crystal & symmetry & system & method & remark & result \\
\hline
F$_6$GaH$_8$N$_2$Na & Fm-3m, cubic & holes & HSE06 + spin-orbit coupling & The holes are so heavy that they may hop rather than move in bands, which the calculation assumes & Seebeck coefficient (1e+18 cm⁻³ doping, 900 K) 925 μV K⁻¹; Seebeck coefficient (1e+19 cm⁻³ doping, 900 K) 727 μV K⁻¹; Seebeck coefficient (1e+20 cm⁻³ doping, 900 K) 529 μV K⁻¹; Seebeck coefficient (1e+21 cm⁻³ doping, 900 K) 330 μV K⁻¹ \\
AgCuF$_6$Zn & P-31c, trigonal & - & r2SCAN and HSE06 & - & maximum polar-mode LO frequency ω$_{LO}$ 486 cm^-1 \\
Cu$_4$Si$_2$Zr$_3$ & P-62m, hexagonal & - & r²SCAN & - & T$_c$ using a Morel–Anderson pseudopotential μ* of 0.10 0.25 K; T$_c$ using a Morel–Anderson pseudopotential μ* of 0.16 0.00 K \\
Rb$_2$Se$_3$ & Cmc2$_1$, orthorhombic & - & r2SCAN and r2SCAN+rVV10 & - & largest linear electro-optic coefficient 38.7 pm/V; maximum electro-optic figure of merit n³r 535 pm/V; largest electro-optic n³r normalised to the permittivity along the field 64.1 pm/V \\